Calculated properties

Within optB86b-vdW, the (1 0 0) tetragonal BaPd₂Sb₂ surface (space group P4/nmm, #129) (9.4 Å film) is found to have an average DOS within approximately ±0.2 eV of the Fermi level of 0.560 states/eV per atom.